| compound | space group | case | method | remark | result |
|---|---|---|---|---|---|
| V17S32 | P-3m1 | - | DFT (r2SCAN) | - | formation energy from the elements -1.06 eV/atom |
| Ru₃Nb₅O₁₆ (011) | P1, triclinic | - | DFT (r2SCAN) | - | surface formation energy 1.40 J/m2 |
| Bi₂B₃Br₃ | I4/mcm, tetragonal | - | r2SCAN+rVV10 | - | formation energy from the elements -0.39 eV/atom |
| normal spinel Mg₂SnO₄ | - | - | DFT (r2SCAN) | - | V/N 11.2 Å3/atom |
| Ca₂PbSnSi₂O₁₀ (101̄) | P2₁, monoclinic | - | DFT (r2SCAN) | - | surface formation energy 0.94 J/m2 |
| Ag₅Au₂In₅(SO₄)₁₂ (101̄) | P1̄, triclinic | - | DFT (r2SCAN) | - | surface formation energy 0.35 J/m2 |
| Hf₁₁N₁₂ | R3̄m, rhombohedral | - | DFT (r2SCAN) | - | net magnetic moment μ 0.00 Bohr magnetons per atom |
| Zn₉P₂Se₆ | Imm2, orthorhombic | - | r2SCAN+rVV10 | - | bulk modulus 68 GPa |
| Mg₅Bi₂Te₂ | I4̄2d, tetragonal | - | r2SCAN+rVV10 | - | G 15 GPa; Young's modulus E 40 GPa |
| BaSi7P10 | P1 | (011) surface | r2SCAN+rVV10 | may be polar | surface formation energy 1.01 J/m2 |
| KNaAl2Te2S2 | P-1 | - | r2SCAN+rVV10 | - | G 11 GPa; Young's modulus E 28 GPa |
| Zr₂Ni₇ | Fmmm, orthorhombic | - | DFT (r2SCAN) | - | calculated density 8.64 g/cc; atomisation energy per atom 5.28 eV/atom; D(E_F) 0.783 per eV per atom |
| Ba2Cu | P-3m1 | - | r2SCAN+rVV10 | - | net magnetic moment μ 0.05 Bohr magnetons per atom |
| InPa₂O₆ | P2₁/m, monoclinic | treated as non-magnetic | r2SCAN+rVV10 | - | calculated density 8.78 g/cc; atomisation energy per atom 7.00 eV/atom |
| ZrO | Pm3̄m, cubic | - | DFT (r2SCAN) | - | calculated density 6.28 g/cc; atomisation energy per atom 6.94 eV/atom; D(E_F) 0.779 per eV per atom |
| BaAg35 | P-6m2 | - | DFT (r2SCAN) | - | formation energy from the elements 0.03 eV/atom |
| Ti3CN2 | Immm | - | DFT (r2SCAN) | - | V/N 9.7 Å3/atom |
| ordered Mg₀.₂Cd₀.₈Se | I4̄, tetragonal | - | HSEsol | - | net magnetic moment μ 0.00 Bohr magnetons per atom |
| GaSi23 | Pm-3n | (211) surface | DFT (r2SCAN) | - | surface formation energy 1.04 J/m2 |
| RbInTeSe | Ima2 | - | r2SCAN+rVV10 | - | formation energy from the elements -0.99 eV/atom |
| CuGa₃As₂Se₂ | P4̄m2, tetragonal | - | DFT (r2SCAN) | - | net magnetic moment μ 0.00 Bohr magnetons per atom |
| Pb₂HfO₆ | Pbcn, orthorhombic | - | hybrid DFT (HSE06) | - | computed band gap 2.04 eV |
| Rb₈PtTe₃ | Pm3̄m, cubic | - | HSE06+D3 | - | net magnetic moment μ 0.00 Bohr magnetons per atom |
| Ti3GaAlC2 | R3m | - | DFT (r2SCAN) | - | computed band gap 0.00 eV |
| KTb₂I₇ | C2/m, monoclinic | - | r2SCAN+rVV10 | - | calculated density 4.58 g/cc; E_compound − E_competing phases 76 meV/atom |
| MgBe₂N₂ | P3̄m1, trigonal | - | DFT (r2SCAN) | - | net magnetic moment μ 0.00 Bohr magnetons per atom |
| NaTi₂(AsO₄)₃ | R3̄c, rhombohedral | - | r2SCAN, harmonic | - | r2SCAN frequency of the lowest optical mode at Γ (negative values denote imaginary frequencies) -22 1/cm; highest zone-centre mode frequency from r²SCAN, neglecting LO–TO splitting 1016 1/cm; lowest r2SCAN vibrational frequency among modes that double the unit cell (negative for an imaginary mode) 34 1/cm; largest imaginary phonon frequency (r2SCAN, given as negative, 0 if none) -22 1/cm; highest frequency in the r²SCAN phonon dispersion 1041 1/cm |
| HfTaN₂ | P4/mmm, tetragonal | - | DFT (r2SCAN) | - | G 152 GPa; Young's modulus E 392 GPa |
| WReGa | P4/nmm, tetragonal | - | vdW-DF-cx | - | V/N 14.8 Å3/atom |
| Hf₁₂O₂₃ | P1, triclinic | - | SCAN | - | V/N 14.2 Å3/atom |
| BaAl2HfO6 | C2/c | (001) surface | the study of adsorption in HSE06+D4 (starting from r2SCAN's structures) | - | F* adsorption energy ΔE_ads (hybrid DFT, HSE06+D4) 2.40 eV |
| La₂Th | P3̄m1, trigonal | - | r2SCAN+rVV10 | - | formation energy from the elements 0.02 eV/atom |